BAl3AsSb3 [R3m] by HSE → formation energy per atom -0.1 eV per atom
TiMoGe4 (titanium molybdenum germanide) [F222] by TM → formation energy per atom -0.4 eV per atom
ordered PtSi0.5Ge0.5 [Pmc2_1] by r²SCAN → formation energy per atom -0.6 eV per atom
BaCaSn2O6 (barium calcium tin oxide) [Imm2] by r²SCAN → formation energy per atom -2.4 eV per atom
S1 Se2 Y2 [P-1] by WC (remark: doubtful: it includes the strain energy of another functional's geometry) → formation energy per atom -2.0 eV per atom
SrTiN2 (strontium titanium nitride) [P4/nmm] by GGA-PBEsol → formation energy per atom -1.5 eV per atom
SrAg2Se2 (strontium silver selenide) [P-3m1] by PET-OMAD-S (machine-learned potential) → formation energy per atom -0.9 eV per atom
Cd1 O2 Te3 Zn4 [R3m] by r²SCAN+D3(BJ) → formation energy per atom -0.6 eV per atom
Ti-Pt compound TiPt8 [I4/mmm] by r²SCAN+SOC → formation energy per atom -0.5 eV per atom
Cd1 P1 Se1 Te2 [C2/m] by rVV10 → formation energy per atom -0.1 eV per atom
C1 Ge5 [P2_1] by rMS-RPBEl (remark: doubtful: it includes the strain energy of another functional's geometry) → formation energy per atom 0.5 eV per atom
V-Al-Zn compound V6AlZn [Pm-3] by r²SCAN → formation energy per atom -0.1 eV per atom
Al1 P1 Si1 [R3m] by r²SCAN → formation energy per atom -0.4 eV per atom
Li2GeSTe2 [P3m1] by r²SCAN+SOC → formation energy per atom -0.6 eV per atom
Ga1 In5 P5 Sb1 [Pmm2] by PET-MAD-S 1.6 (machine-learned potential) → formation energy per atom -0.3 eV per atom
B1 Co2 Ge1 Y1 [I4mm] by r²SCAN → formation energy per atom -0.5 eV per atom